Computed values

ordered Sn0.5Ge0.5Te0.5Se1.5, freestanding sheet / PBE (remark: doubtful) / E_vac − EF: 5.29 eV